Calculated properties

compound  space group  theory  result
ScIr2In  P4/mmm, #123  r²SCAN  D(EF) with spin-orbit interaction 0.19 per eV per atom
NbRh6Ir2  C2/m, #12  r²SCAN  D(EF) with spin-orbit interaction 1.03 per eV per atom; cohesive energy with SOC 5.86 eV per atom
Sc3Zr3CuTe2  P-62m  r²SCAN  D(EF) with spin-orbit interaction 0.92 per eV per atom
La2Pd5Sn2  P4/mmm  r²SCAN  D(EF) with spin-orbit interaction 0.47 per eV per atom
Y3Pt4Ge2  C2/m, #12  r²SCAN  D(EF) with spin-orbit interaction 0.42 per eV per atom
La5Sn2Ge  Pbam, #55  r²SCAN  D(EF) with spin-orbit interaction 0.53 per eV per atom
Ba6Bi2NSe  P21/c, #14  r2SCAN+rVV10  D(EF) with spin-orbit interaction 0.50 per eV per atom
Ca3HfNb3N8  R-3m, #166  r²SCAN  D(EF) with spin-orbit interaction 0.16 per eV per atom; cohesive energy with SOC 6.02 eV per atom
CaInBi4  Cmcm, #63  r2SCAN+rVV10  D(EF) with spin-orbit interaction 0.55 per eV per atom
TlPt(PO4)2  R-3  r²SCAN  D(EF) with spin-orbit interaction 0.43 per eV per atom
HfZrMnFe  F-43m, #216  r²SCAN  D(EF) with spin-orbit interaction 0.99 per eV per atom; cohesive energy with SOC 4.90 eV per atom
CaYIr2Al  Imm2, #44  r²SCAN  D(EF) with spin-orbit interaction 0.49 per eV per atom; cohesive energy with SOC 5.33 eV per atom
Ca2Pt4SnSb3  P-4m2, #115  r²SCAN  D(EF) with spin-orbit interaction 0.47 per eV per atom
Y2Pt5Ga  I4mm, #107  r²SCAN  D(EF) with spin-orbit interaction 0.32 per eV per atom
AgTeSe2  I4mm, #107  r²SCAN  D(EF) with spin-orbit interaction 0.27 per eV per atom
Nb5Ir4Zn  P4/mmm, #123  r²SCAN  D(EF) with spin-orbit interaction 0.78 per eV per atom; cohesive energy with SOC 6.36 eV per atom